Crystal & Space group & System & Theory & Remark & Result & lab value \\
\hline
Pd$_{5}$InSb & #123 & - & r2SCAN & - & heat of formation -0.5 eV atom⁻¹ & - \\
ZnAg$_{2}$SnS$_{4}$ & #23 & - & r2SCAN & - & V/N 23 Å³/atom & - \\
RbVBr$_{6}$ & #216 & - & HSE06 & - & V/N 37 Å³/atom & - \\
LuSe$_{2}$ & #59 & - & r2SCAN & - & V/N 22 Å³/atom & - \\
CsCdInCl6 & P312 & - & HSE06 & - & conduction-band effective mass 0.62 m_e & - \\
CsPo & #55 & - & PBEsol & - & aggregate shear-wave velocity V$_{S}$ 1.141 km/s; Θ$_{D}$ (elastic) 106.3 K & - \\
NbMo$_{3}$Se$_{6}$Te$_{2}$ & #156 & +1.6% biaxial strain in the (0001) plane & v2-sregTM & doubtful: the average over energy may be far from the value at the Fermi level itself, and can even change the other way & mean density of states in a window of roughly ±0.4 eV centred on E$_{F}$ 0.252 states/eV per atom & - \\
Co$_{3}$Pd & #194 & no spin & LDA & - & mean density of states in a window of roughly ±0.2 eV centred on E$_{F}$ 3.115 states/eV per atom & - \\
SrAg$_{2}$F$_{8}$ & #97 & - & r2SCAN & doubtful: two programs disagree under PBEsol & R(589 nm) 10.11 % & - \\
InScO$_{3}$ & #160 & - & PBEsol & - & conduction-band effective mass 0.29 m_e & - \\
CaVCrB$_{6}$ & #44 & +0.8% biaxial strain in the (001) plane & r2SCAN & - & a 3.077 Å; b 6.740 Å; c-axis length 8.242 Å; volumetric mass density 4.038 g/cm3; average nearest-neighbor distance ⟨d$_{NN}$⟩ 1.964 Å; d$_{min}$(V–first shell) 2.164 Å & - \\
NbCo3Si5 & I-4m2 & - & SCAN+rVV10 & - & mean density of states in a window of roughly ±0.2 eV centred on E$_{F}$ 0.304 states/eV per atom & - \\
KGaGeO$_{4}$ & #82 & -1% uniaxial strain along [110] & r2SCAN & doubtful & hole effective mass (harmonic mean over directions) 4.190 m_e & - \\
AlGa5N5As & P3m1 & at 3 GPa & MS-PBEl & doubtful: the k-mesh, or the interpolation on it, may be too coarse & mean density of states in a window of roughly ±0.4 eV centred on E$_{F}$ 0.092 states/eV per atom & - \\
C$_{6}$H$_{8}$Br$_{4}$Hg$_{2}$N$_{2}$ & #2 & - & optB88-vdW & - & calculated lowest direct band-gap energy E$_{dir}$ 2.746 eV & - \\
MnFe$_{3}$Co & #107 & - & r2SCAN & doubtful: the run may have ended in a false, metastable or unconverged electronic or spin state & net magnetization 2.1 μ_B/atom & - \\
In$_{2}$AlSb$_{2}$As & #156 & - & BEEF-vdW & - & V/N 33 Å³/atom & - \\
SrPbNb$_{4}$O$_{12}$ & #10 & on the lattice of BaSrNb4O12 & PBEsol & - & conduction-band effective mass 0.86 m_e & - \\
Pd2Se3 & R-3m & - & optB88-vdW & - & mean density of states in a window of roughly ±0.2 eV centred on E$_{F}$ 0.543 states/eV per atom & - \\
AgNCO & Pm & Pm order with 100% unlike pairs & RPA@r²SCAN & - & ΔE vs. P21/m order 43.22 meV per atom & - \\
SrAlO$_{3}$ & #221 & - & r²SCAN+SOC & - & mean density of states in a window of roughly ±0.2 eV centred on E$_{F}$ 0.737 states/eV per atom & - \\
TiMnTe4 & P-3m1 & - & rev-vdW-DF2+SOC & - & net magnetization 0.4 μ_B/atom & - \\
Pt$_{3}$Al & #139 & - & EAM (force field) & - & V/N 15 Å³/atom & - \\
zincite (ZnO) & - & -1.2% biaxial strain in the (10-10) plane & r2SCAN & - & conduction-band effective mass 0.19 m_e & unstrained ZnO (hexagonal, P63mc): electron mass 0.27 m_e (300 K) \\
ordered W$_{0.5}$Mo$_{0.5}$Se$_{0.25}$Te$_{1.75}$ & #8 & - & rev-vdW-DF2 & - & V/N 25 Å³/atom & - \\
LaCu$_{2}$AsP & #65 & - & AM05 & doubtful: it includes the strain energy of another functional's geometry & ΔE vs. Cmcm order 2.326 meV per atom & - \\
C$_{7}$H$_{8}$N$_{4}$S & #4 & - & DD-RSH-CAM & - & calculated band gap E$_{g}$ 5.2 eV & - \\
Ti$_{2}$Pt$_{2}$In & #127 & - & r2SCAN & doubtful & real part of the complex refractive index at 589 nm 3.479 & - \\
Cs$_{2}$KHSe$_{2}$O$_{8}$ & #12 & - & PBEsol & doubtful & hole effective mass (harmonic mean over directions) 5.162 m_e & - \\
trirutile Li$_{2}$TiF$_{6}$ & - & - & M08-HX & - & calculated band gap E$_{g}$ 10.8 eV & - \\
ZrO$_{2}$ & #62 & - & AM05 & - & calculated band gap E$_{g}$ 4.3 eV & ZrO2 (phase not stated): band gap 5.8 eV \\
Li3AsSSe3 & Cm & - & PBEsol & - & hole effective mass (harmonic mean over directions) 0.969 m_e & - \\